{"formula": "MgYSc2Cu4", "sg": "R-3m", "case": "neutral interstitial B atom, 32-atom supercell, elemental reference states", "xc": "optPBE-vdW", "remark": "doubtful: it includes the strain energy of another functional's geometry", "E_form [eV]": 0.94}
{"formula": "V7Cr", "sg": "I4/mmm", "case": "(100) surface, 10.4 Å thick", "xc": "PET-OMat-S (machine-learned potential)", "surface energy [J m⁻²]": 2.46}
{"formula": "BaAl2Se2Te2", "sg": "Cccm", "xc": "DFT-LDA", "computed largest E_g near the Fermi energy [eV]": 1.971, "computed HOMO-LUMO energy gap ΔE_HL [eV]": 1.971}
{"formula": "ZnO", "sg": "Pnma", "case": "(001) surface, 7.8 Å thick", "xc": "HSEsol", "VBM depth below vacuum [eV]": 6.32, "expt.": "ZnO (P63mc): ionisation energy = 7.47 eV"}